DFT results

fluorite-type PtAl₂ (No. 225), +2.4% uniaxial strain along [111], other dimensions held / rev-vdW-DF2 / density of electronic states g(E) within roughly 0.2 eV on either side of the Fermi level 0.408 states/eV per atom / average band velocity magnitude at EF 9.650 10⁵ m/s / strain energy Es 6.005 meV/atom / uniaxial stress (tension positive) 4.426 GPa